DFT results

TaNb₂Ni₂Al₇ (Cm), -3% uniaxial strain parallel to [010] by DFT-PBEsol => mean atomic volume 14.7 Å³ per atom
Ni₃Ag₂Cu₂ (C2/m) by EAM (force field) => mean atomic volume 13.4 Å³ per atom
Hf₂Ag (Cmmm) by DFT-PBEsol => mean atomic volume 19.6 Å³ per atom
inverse Heusler Fe2CoSi (F-43m), +2% biaxial strain in the (001) plane by DFT (r2SCAN) => mean atomic volume 11.0 Å³ per atom
Sr₂Sc₂O₅ (P4/mmm), -3% uniaxial strain parallel to [100] by vdW-DF2 => mean atomic volume 15.4 Å³ per atom
Pd3Al (Fm-3m) by DFT (r2SCAN) => mean atomic volume 14.6 Å³ per atom
In₃BN₂P₂ (P3m1), at 1.5 GPa by PET-OMAD-S (machine-learned potential) => mean atomic volume 16.6 Å³ per atom
PbSn₄Se₅ (C2/m) by DFT-PBEsol => mean atomic volume 26.7 Å³ per atom